Simulation summary

the reaction AlI3* → AlI2* + I* on Al-terminated θ-CuAl2(001) precovered with 8.2 Cl per nm², 1.46 nm² cell by harmonic transition-state theory on rev-vdW-DF2 (remark: this method missed its lab check on clean surfaces' barriers; the surface itself rearranges; the layer rearranges into a higher form than its reference, and a lower one may exist; may be too fast, as any rise to the separated fragments isn't counted) -> log10(k_f/s⁻¹) at 200 °C 3.0, log10(k_f/s⁻¹) at 300 °C 4.7, log10(k_f/s⁻¹) at 400 °C 5.9
reaction Rh(acac)(cod)* + O* → Rh(cod)* + CH3C(O)2CHC(CH3)O* on Rh(211), acac: acetylacetonate, cod: 1,5-cyclooctadiene by harmonic transition-state theory on optB88-vdW//rev-vdW-DF2 (remark: the same calculation in rev-vdW-DF2 missed its lab check on barriers; the path may rise further; a lower path, on which other bonds change too, may exist; the barrier may be far too high, as the path may not begin at the reactant's lowest pose; only an estimate, as no saddle converged) -> log10 k_fwd (s⁻¹ per site, unit coverages) at 400 °C -1.1, log₁₀(k_−1/s⁻¹), reverse step, per site with θ = 1 for each reacting adsorbate, T = 300 °C -1.4